First-principles data

crystal	space group	case	functional	remark	result
CrRu5Si4	P4/mmm	(110) surface, 8.2 Å film	HSE06 hybrid DFT	not the ground state	work function 4.8 eV
Rb2MgHF3	Immm	(100) surface, 10.1 Å film	DFT-LDA	-	electron affinity 1.1 eV